Calculated properties

Task: estimate the PBEsol result for SrLaGaO4 (I4mm) (-1.5% biaxial strain in the (110) plane).
Answer: atomic volume 12.9 Å³/atom

Q: What does HSE06@PBE give for Zn3Bi2S2Cl8 (C2/m, #12) (remark: doubtful: the step to a band edge, which was taken from another method's bands, may not hold here)?
A: The theoretical minimum direct band gap is 3.787 eV.

Task: estimate the r2SCAN result for Ta2NbCo9 (P-3m1) (at 5 GPa).
Answer: atomic volume 11.5 Å³/atom

Q: What does PBEsol give for MoCu5 (R-3c, #167) (-1.5% biaxial strain in the (0001) plane)?
A: The theoretical VBM–CBM gap is 0.00 eV.